Q: What does ωB97M-V/SMD//B3LYP-D4 give for the aqueous cleavage of the Ge-O bond of Ge(OH)3-OSiH3 (a cluster model of SiGe's oxide) by HF2⁻ (4 further explicit waters, etchant at 1 mol/L, associative path) (remark: this method missed its lab check; the change with temperature is unreliable)?
A: The Gibbs energy barrier at 80 °C (largest rise from the reactants or any minimum reached first) is 47.1 kJ/mol and the log10 of the Eyring rate per bond in s⁻¹ (80 °C, 1 mol/L of etchant) is 5.9.

Task: estimate the ωB97M-V/SMD//B3LYP-D4 result for the aqueous cleavage of the Si-O bond of Si(CH=CH2)(CH3)2-OSiH3 (a cluster model of a silylated oxide or low-k film) by HF with H3O⁺ (3 further explicit waters, etchant at 1 mol/L, its parts already together, direct path with no adduct) (remark: this method missed its lab check; the change with temperature is unreliable).
Answer: Gibbs energy barrier at 80 °C (largest rise from the reactants or any minimum reached first) 89.5 kJ/mol and log10 of the Eyring rate per bond in s⁻¹ (80 °C, 1 mol/L of preassociated etchant) -0.4

Task: estimate the ωB97M-V/SMD//B3LYP-D4 result for the aqueous reaction of HCl with HfF3-NH2 (a model cluster for the oxidised surface of hafnium nitride) that breaks the Hf–N bond (via initial addition of the incoming ligand to the metal, 1 M etchant as a preformed complex, 3 added explicit waters) (remark: this method missed its lab check; the change with temperature is unreliable; the metal has fewer neighbors than in many solids, so may react far more easily than its film; the metal may hold too few waters; ωB97M-V's barriers on metals are below measured ones).
Answer: Gibbs energy barrier at 80 °C (largest rise from the reactants or any minimum reached first) 41.8 kJ/mol and log10 of the Eyring rate per bond in s⁻¹ (80 °C, 1 mol/L of preassociated etchant) 6.7

Task: estimate the ωB97M-V/SMD//B3LYP-D4 result for the aqueous oxidation of the Ge-H bond of Ge(GeH3)(SiH3)2-H (a cluster model of SiGe) by peracetic acid (3 further explicit waters, etchant at 1 mol/L, one-step oxidation) (remark: this method missed its lab check; the change with temperature is unreliable; B3LYP-D4 and ωB97M-V disagree, so the saddle may be misplaced; probably too high, as this functional overestimates saddles with a long O-O bond; ωB97M-V's barriers for Ge and SiGe are far above those from measured etch rates).
Answer: Gibbs energy barrier at 80 °C (largest rise from the reactants or any minimum reached first) 128.7 kJ/mol and log10 of the Eyring rate per bond in s⁻¹ (80 °C, 1 mol/L of etchant) -6.2

Task: estimate the ωB97M-V/SMD//B3LYP-D4 result for the aqueous oxidation of the Si-Ge bond of SiH3-GeH3 (a cluster model of SiGe) by ClO⁻ (3 further explicit waters, etchant at 1 mol/L, one-step oxidation) (remark: this method missed its lab check; the change with temperature is unreliable; only the oxidant's O transfer was searched, and its Cl transfer may be much faster; ωB97M-V's barriers for Ge and SiGe are far above those from measured etch rates).
Answer: Gibbs energy barrier at 80 °C (largest rise from the reactants or any minimum reached first) 71.9 kJ/mol and log10 of the Eyring rate per bond in s⁻¹ (80 °C, 1 mol/L of etchant) 2.2

Q: What does ωB97M-V/SMD//B3LYP-D4 give for the water-induced splitting of the Si–N linkage of Si(OH)3-NHSiH3 (a molecular model of silicon nitride) in aqueous media (associative mechanism, in pure water, 2 extra water molecules treated explicitly) (remark: this method missed its lab check; the change with temperature is unreliable; ωB97M-V's Si-N barriers are far below those from measured etch rates)?
A: The Gibbs energy barrier at 80 °C (largest rise from the reactants or any minimum reached first) is 104.2 kJ/mol, the log10 of the Eyring rate per bond in s⁻¹ (80 °C, in pure water) is -2.5, the Gibbs energy barrier at 160 °C (largest rise from the reactants or any minimum reached first) is 120.0 kJ/mol and the log10 of the Eyring rate per bond in s⁻¹ (160 °C, in pure water) is -1.5.

Q: What does ωB97M-V/SMD//B3LYP-D4 give for Ge-N scission by OH⁻ at an oxidized Ge nitride surface (aqueous, cluster model GeF3-NHGe(OH)3) (microsolvated by 3 extra waters, 1 mol/L etchant, associative route) (remark: this method missed its lab check; the change with temperature is unreliable)?
A: The Gibbs energy barrier at 80 °C (largest rise from the reactants or any minimum reached first) is 46.4 kJ/mol and the log10 of the Eyring rate per bond in s⁻¹ (80 °C, 1 mol/L of etchant) is 6.0.

Q: What does ωB97M-V/SMD//B3LYP-D4 give for the aqueous cleavage of the Si-O bond of Si-OH at a bridgehead of the cage Si(OSiH2O)3SiH (a cluster model of SiO2) by H3PO4 (microsolvated by 3 extra waters, 1 mol/L etchant, associative route) (remark: this method missed its lab check; the change with temperature is unreliable)?
A: The Gibbs energy barrier at 80 °C (largest rise from the reactants or any minimum reached first) is 75.6 kJ/mol, the log10 of the Eyring rate per bond in s⁻¹ (80 °C, 1 mol/L of etchant) is 1.7, the Gibbs energy barrier at 160 °C (largest rise from the reactants or any minimum reached first) is 93.5 kJ/mol and the log10 of the Eyring rate per bond in s⁻¹ (160 °C, 1 mol/L of etchant) is 1.7.

Q: What does ωB97M-V/SMD//B3LYP-D4 give for Mo-N scission by OH⁻ at an oxidized Mo nitride surface (aqueous, cluster model MoO2(OH)-NHMoO2OH) (hydrolysis in 1 M etchant with 3 extra explicit solvent waters) (remark: this method missed its lab check; the change with temperature is unreliable; the metal has fewer neighbors than in many solids, so may react far more easily than its film; the metal may hold too few waters; ωB97M-V's barriers on metals are below measured ones; forms with a further bridge, which can be much lower, were left out)?
A: The Gibbs energy barrier at 80 °C (largest rise from the reactants or any minimum reached first) is 2.4 kJ/mol and the log10 of the Eyring rate per bond in s⁻¹ (80 °C, 1 mol/L of etchant) is 12.5.

Q: What does ωB97M-V/SMD//B3LYP-D4 give for water-induced In–O bond scission in aqueous In(OH)F(H2O)-OIn(OH)2(H2O) (a molecular model of In2O3) (hydrolysis in pure water, 3 additional explicit water molecules) (remark: this method missed its lab check; the change with temperature is unreliable; the metal has fewer neighbors than in many solids, so may react far more easily than its film; the metal may hold too few waters; ωB97M-V's barriers on metals are below measured ones; forms with a further bridge, which can be much lower, were left out)?
A: The Gibbs energy barrier at 80 °C (largest rise from the reactants or any minimum reached first) is 39.0 kJ/mol, the log10 of the Eyring rate per bond in s⁻¹ (80 °C, in pure water) is 7.1, the Gibbs energy barrier at 160 °C (largest rise from the reactants or any minimum reached first) is 40.9 kJ/mol and the log10 of the Eyring rate per bond in s⁻¹ (160 °C, in pure water) is 8.0.

Task: estimate the ωB97M-V/SMD//B3LYP-D4 result for the aqueous cleavage of the Si-O bond of Si(OH)2-O in the ring Si(OH)2O(SiH2O)2 (a cluster model of strained SiO2) by HF2⁻ with NH4⁺ (extra explicit H2O: 3, etchant: 1 mol/L, preassociated, mechanism: associative) (remark: this method missed its lab check; the change with temperature is unreliable).
Answer: Gibbs energy barrier at 80 °C (largest rise from the reactants or any minimum reached first) 66.6 kJ/mol and log10 of the Eyring rate per bond in s⁻¹ (80 °C, 1 mol/L of preassociated etchant) 3.0

Task: estimate the ωB97M-V/SMD//B3LYP-D4 result for the aqueous cleavage of the Sn-O bond of Sn(OH)3-OSn(OH)2CH3 (a cluster model of a tin-oxo resist) by H2O2 (keeping its O-O bond) (1 M etchant, 3 more waters treated explicitly, bond from the metal to the incoming group forms first) (remark: this method missed its lab check; the change with temperature is unreliable; the metal has fewer neighbors than in many solids, so may react far more easily than its film; the metal may hold too few waters; ωB97M-V's barriers on metals are below measured ones; forms with a further bridge, which can be much lower, were left out).
Answer: Gibbs energy barrier at 80 °C (largest rise from the reactants or any minimum reached first) 47.2 kJ/mol and log10 of the Eyring rate per bond in s⁻¹ (80 °C, 1 mol/L of etchant) 5.9

Q: What does ωB97M-V/SMD//B3LYP-D4 give for the aqueous cleavage of the Ge-Si bond of GeH2F-SiH3 (a cluster model of SiGe) by HF (3 further explicit waters, etchant at 1 mol/L, direct path with no adduct) (remark: this method missed its lab check; the change with temperature is unreliable; ωB97M-V's barriers for Ge and SiGe are far above those from measured etch rates)?
A: The Gibbs energy barrier at 80 °C (largest rise from the reactants or any minimum reached first) is 167.6 kJ/mol and the log10 of the Eyring rate per bond in s⁻¹ (80 °C, 1 mol/L of etchant) is -11.9.